Simulation summary

With RPBE//r2SCAN+rVV10, we obtain for the reaction Al* + 3 F* + 2 Si(CH3)3(OCH3)(g) → Al vacancy + AlF(OCH3)2(g) + 2 SiF(CH3)3(g) at a top Al atom (originally bonded to 3 O and 3 F) on fluorinated α-Al2O3(0001), with 15.3 F per nm² (1.37 nm² cell) (remark: r2SCAN+rVV10 missed its lab check on which materials etch) an overall reaction energy per atom removed of 2.29 eV.
With rev-vdW-DF2//r2SCAN+rVV10, we obtain for the reaction Al* + 3 F* + 3 SiBr4(g) → Al vacancy + AlBr3(g) + 3 SiFBr3(g) at a top Al atom (originally bonded to 5 F) on five-coordinate site of α-AlF3(01-12) (1.92 nm^2 surface supercell) (remark: r2SCAN+rVV10 missed its lab check on which materials etch) an overall reaction energy per atom removed of 4.05 eV.
Calculations on the reaction Hf* + 4 F* + 2 Al(CH3)3(g) → HfF2(CH3)2(g) + 2 AlF(CH3)2(g) at the added Hf atom (originally bonded to 6 F) on HfF4(100) with one added HfF4 unit (1.52 nm² cell) with r2SCAN+rVV10 (remark: this method missed its lab check on which materials etch) yield an overall reaction energy per atom removed of 2.48 eV.
With rev-vdW-DF2//r2SCAN+rVV10, we obtain for the reaction Zn* + 2 F* + HBr(g) → Zn vacancy + ZnFBr(g) + HF(g) at a top Zn atom (originally bonded to 5 F) on ZnF2(110) (1.65 nm² cell) (remark: r2SCAN+rVV10 missed its lab check on which materials etch) an overall reaction energy per atom removed of 2.31 eV.
Calculations on the etch reaction Co(s) + 4 CO(g) → Co(CO)4(g) of solid Co (P63/mmc) with RPBE//r2SCAN+rVV10 (remark: only r2SCAN+rVV10 has a lab check's verdict) yield an overall reaction energy per atom removed of -2.11 eV.
With RPBE//r2SCAN+rVV10, we obtain for the reaction Ni* + 2 Cl* + Hacac(g) → Ni vacancy + NiCl(acac)(g) + HCl(g) at a top Ni atom (originally bonded to 5 Cl) on NiCl2(10-14) surface (1.44 nm^2 surface supercell) (remark: r2SCAN+rVV10 missed its lab check on which materials etch) an overall reaction energy per atom removed of 1.38 eV.
Calculations on the etch reaction 1/2 In2O3(s) + 3 Hhfac(g) → In(hfac)3(g) + 1.5 H2O(g) of crystalline In2O3 (Ia-3) with r2SCAN+rVV10 yield an overall reaction energy per atom removed of -0.24 eV.
With rev-vdW-DF2//r2SCAN+rVV10, we obtain for the reaction Hf* + 4 Cl* + 3 C2H6(g) → Hf vacancy + HfCl(C2H5)3(g) + 3 HCl(g) at a top Hf atom (originally bonded to 4 O and 3 Cl) on chlorinated monoclinic HfO2(-111), with 9.2 Cl per nm² (1.31 nm² cell) (remark: r2SCAN+rVV10 missed its lab check on which materials etch; includes the strain of a crowded layer; may include a rearrangement of the surface) an overall reaction energy per atom removed of 7.43 eV.
Calculations on the reaction Zn* + 2 F* + 2 CH3SH(g) → Zn vacancy + Zn(SCH3)2(g) + 2 HF(g) at a top Zn atom (originally bonded to 4 F and 1 O) on fluorinated wurtzite ZnO (10-10) surface with an F coverage of 11.9 nm⁻² (1.34 nm^2 surface supercell) with RPBE//r2SCAN+rVV10 (remark: r2SCAN+rVV10 missed its lab check on which materials etch; the surface is metastable, as it has a lower form) yield an overall reaction energy per atom removed of 1.05 eV.
With ωB97M-V//r2SCAN+rVV10, we obtain for the reaction Ga* + 3 F* + 3 Hhfac(g) → Ga vacancy + Ga(hfac)3(g) + 3 HF(g) at a top Ga atom (originally bonded to 5 F) on fivefold site of GaF3(01-12) (2.01 nm^2 surface supercell) (remark: r2SCAN+rVV10 missed its lab check on which materials etch) an overall reaction energy per atom removed of 2.95 eV.
With RPBE//r2SCAN+rVV10, we obtain for the reaction Zr* + 4 F* + Ga(NMe2)3(g) → Zr vacancy + ZrF3(NMe2)(g) + GaF(NMe2)2(g) at a top Zr atom (originally bonded to 6 F) on (-111) crystal plane of beta-phase ZrF4, as a surface (1.80 nm^2 surface supercell) (remark: r2SCAN+rVV10 missed its lab check on which materials etch) an overall reaction energy per atom removed of 0.81 eV.
Calculations on the reaction Zr* + 4 F* + 4 Ga(NMe2)3(g) → Zr vacancy + Zr(NMe2)4(g) + 4 GaF(NMe2)2(g) at a top Zr atom (originally bonded to already come out onto the surface, 6.4 Å from its site, and has 6 F) on fluorinated m-ZrO2(-111), F areal density 18.0 × 10¹⁴ cm⁻² (with surface reconstruction, 1.33 nm² surface cell) with rev-vdW-DF2//r2SCAN+rVV10 (remark: r2SCAN+rVV10 missed its lab check on which materials etch; the surface has many rebuilt forms, and lower ones may exist; the surface is metastable, as it has a lower form) yield an overall reaction energy per atom removed of 3.95 eV.
Calculations on the reaction Cr* + 3 Hacac(g) → Cr vacancy holding 3 H + Cr(acac)3(g) at a top Cr atom (originally bonded to 5 O) on clean Cr2O3(01-12) surface (1.32 nm^2 surface supercell) with RPBE//r2SCAN+rVV10 (remark: r2SCAN+rVV10 missed its lab check on which materials etch) yield an overall reaction energy per atom removed of -1.28 eV.
Calculations on the etch reaction Cu(s) + HCl(g) + PEt3(g) → CuCl(PEt3)(g) + 0.5 H2(g) of bulk Cu (Fm-3m) with r2SCAN+rVV10 yield an overall reaction energy per atom removed of -0.30 eV.
Calculations on the etch reaction Rh(s) + 2 HCl(g) + PMe3(g) → RhCl2(PMe3)(g) + H2(g) of solid Rh (Fm-3m) with rev-vdW-DF2//r2SCAN+rVV10 (remark: only r2SCAN+rVV10 has a lab check's verdict) yield an overall reaction energy per atom removed of 0.24 eV.
With HSE06-D3(BJ)//r2SCAN+rVV10, we obtain for the reaction Hf* + 4 F* + NH3(g) → Hf vacancy + HfF4(NH3)(g) at a top Hf atom (originally bonded to 6 F) on a-HfF4 (1.39 nm^2 surface supercell) (remark: not checked against measurements; one site of one small amorphous model) an overall reaction energy per atom removed of 1.66 eV.
With r2SCAN+rVV10, we obtain for the etch reaction LaF3(s) + C2H6(g) → LaF2(C2H5)(g) + HF(g) of bulk LaF3 (P-3c1) an overall reaction energy per atom removed of 7.35 eV.
Calculations on the reaction In* + 3 F* + SiI4(g) → In vacancy + InF2I(g) + SiFI3(g) at a top In atom (originally bonded to 6 F) on InF3(01-12) surface (1.17 nm^2 surface supercell) with HSE06-D3(BJ)//r2SCAN+rVV10 (remark: r2SCAN+rVV10 missed its lab check on which materials etch) yield an overall reaction energy per atom removed of 3.33 eV.
Calculations on the etch reaction Ir(s) + Hacac(g) → Ir(acac)(g) + 0.5 H2(g) of solid Ir (Fm-3m) with r2SCAN+rVV10 yield an overall reaction energy per atom removed of 5.80 eV.